Simulation summary

Compound; Symmetry; Functional; Remark; AgF–KF mixing energy (P63/mmc endmembers as reference) [meV per atom]
KAgF2; Pmma, no. 51; optB88-vdW; doubtful: it includes the strain energy of another functional's geometry; 20.35